Simulation summary

## a Si dangling bond (backed by three O) near the interface of SiO2 on Si(001) (model 2), 2.6 Å into the amorphous SiO2 from interface 1, total charge 0, reaction: Si-Cl + H2O → Si-OH + HCl
DFT-HSE06 results
remark: one path at one site in one model; not checked against measurements
ΔE_IS relative to a lone neutral passivated DB and H2O gas: -0.08 eV
energy of the activated complex (ref. charge-neutral passivated site alone and free H2O): 0.99 eV
product-state energy referenced to the isolated neutral passivated defect and gaseous H2O: -0.49 eV